DFT results

At the LDA level, half-Heusler TiNiSi shows a calculated E_g of 0.81 eV.